SG4 gives Fr2RbH3 in #139 ((100) biaxial strain, ε = -3%) (remark: without LO-TO splitting) an ω_max(Γ) of 676 cm-1. rVV10 predicts that Li2TiCl6 in #148 has a computed E_gap of 1.9 eV. PBEsol predicts that In3GaAl2As6 in Pmm2 has a hole effective mass mh* harmonically averaged over directions of 0.070 m₀, an arithmetic mean of the Voigt and Reuss shear moduli of 32.49 GPa, a Hill-averaged Young's modulus of 83.19 GPa, a Poisson's ratio νH in the Hill approximation of 0.280 and a Vickers hardness HV from an empirical formula of 4.906 GPa. r2SCAN predicts that LaEr2Al in P4/mmm (remark: doubtful) has an E_form of -0.3 eV/atom.